DFT results

Formula & Space group & Functional & Result \\
\hline
LaBi$_{2}$O$_{4}$Cl & P4/mmm & r2SCAN+rVV10 & crystallographic density D$_{x}$ 7.76 g/cm^3; decomposition energy ΔE$_{d}$ (compound minus competing phases) -57 meV/atom; crystal binding energy relative to isolated atoms 5.00 eV atom⁻¹ \\
Ag2TmAsS4 & Cm, No. 8 & r2SCAN+rVV10 & enthalpy of formation -0.82 eV atom⁻¹ \\
RbInAl2Te5 & Cm & r2SCAN+rVV10 & crystallographic density D$_{x}$ 4.59 g/cm^3; crystal binding energy relative to isolated atoms 3.26 eV atom⁻¹ \\
NaB$_{5}$C & I4/mmm & GW (G₀W₀@r2SCAN) & calculated band gap 2.28 eV \\
TlYTe$_{2}$ & R$\bar{3}$m & HSE06 & calculated band gap 1.01 eV \\
Li$_{5}$NiCuSi$_{2}$ & P3m1 & PBEsol & enthalpy of formation -0.29 eV atom⁻¹ \\
Ti$_{3}$O$_{3}$N$_{2}$ & Cmcm & PBEsol & crystallographic density D$_{x}$ 4.04 g/cm^3 \\
LaAuBi & P63/mmc & r2SCAN+rVV10 & total magnetic moment per atom 0.00 Bohr magnetons per atom \\
Ge$_{2}$PoO$_{6}$ & P$\bar{3}$1m & HSE06 & calculated band gap 4.03 eV \\
CsLiTe & P$\bar{6}$m2 & HSE06 & total magnetic moment per atom 0.00 Bohr magnetons per atom \\
Pt$_{3}$TlAs & P4mm & r²SCAN & enthalpy of formation -0.29 eV atom⁻¹ \\
K2NaSbSe4 & I-42m & at 0 K, r2SCAN+rVV10 & max. clamped EO coefficient r$_{ij}$ 7.42 pm/V; maximum clamped electro-optic figure of merit n³r 77.1 pm/V; clamped n³r/ε in the optimal direction (ε parallel to the applied field) 9.66 pm/V \\